Calculated properties

crystal & symmetry & functional & compression modulus [GPa] \\
\hline
tetragonal AuIrPdTi & I4̄m2, tetragonal & GGA-PBEsol & 231 \\
hexagonal LaPtZn & P6̄m2, hexagonal & rev-vdW-DF2 & 88 \\
orthorhombic BiAsO₄ (bismuth(III) arsenate) & Pbcn, orthorhombic & GGA-PBEsol & 124 \\
orthorhombic Sc₂Se₄Ti & Cmmm, orthorhombic & GGA-PBEsol & 68 \\
Pb5SSe3Te & R3m & GGA-PBEsol & 53 \\
monoclinic CaMg₂Se₃Te₃Y₃ & Cm, monoclinic & GGA-PBEsol & 59 \\
orthorhombic C₆PbSi₅ & C222, orthorhombic & PET-OMAD-S (machine-learned potential) & 192 \\
orthorhombic Au₃BaPt₂ & Cmmm, orthorhombic & PET-OMat-S (machine-learned potential) & 104 \\